Calculated properties

According to PBEsol, cubic zinc telluride (+1.6% isotropic strain within the (001) plane) has a Voigt–Reuss–Hill shear modulus of 23.89 GPa, an E_Hill of 61.61 GPa, an E(ε) − E(0) of 2.220 meV/atom, a ν_VRH of 0.289 and a polycrystalline longitudinal elastic wave velocity vl of 3.769 km s⁻¹. In the lab, unstrained ZnTe (F-43m) shows a shear modulus of 23.5 GPa, a Young's modulus of 61.3 GPa (bulk sample, nanoindentation), a Poisson's ratio of 0.31 and a longitudinal speed of sound of 3.8 km/s (298 K).